DFT results

## NiRh2S2 in Ibam
DFT-r2SCAN results
avg. Bader charge (Ni): 0.36 e
avg. Bader charge (Rh): 0.29 e
avg. Bader charge (S): -0.47 e